According to PBEsol, Sr2Au6Sn in C2/m has an atomic volume of 22.2 A^3/atom.
At the PBEsol level, MnGeN2 in R-3m (remark: not the ground state) shows an atomic volume of 10.4 A^3/atom.
At the PBEsol level, Na2LiVH6 in Fm-3m shows a bulk modulus of 36 GPa.
According to r2SCAN, Ba5ZnCd5 in Amm2 (+2% biaxial strain in the (001) plane) has a longest Zn bond length in the first coordination shell of 2.836 Å and an out-of-plane strain normal to (001) of -1.896 %.
According to r2SCAN, Ti3RuCoCu in I4/mmm (-0.75% biaxial strain in the (001) plane) has an atomic volume of 14.0 A^3/atom.
At the r2SCAN level, TiVN2 in R-3m (-2.25% biaxial strain in the (0001) plane, other dimensions held) shows a calculated energy gap of 0.00 eV.
According to PET-OMat-S (machine-learned potential), Pd7PbP2 in I4/mmm has an atomic volume of 16.3 A^3/atom.
According to rev-vdW-DF2, tetradymite (Bi2Te2S) in R-3m (+4.5% shear strain between [1-100] and [0001]) has a strain energy of 3.368 meV per atom and a σ_shear of 0.653 GPa.